DFT results

According to WC, a (110)-oriented surface of ordered Hf0.5Zr0.5O2 (I41/a, #88) (7.1 Å thin film) has a CBM depth below vacuum of 2.28 eV.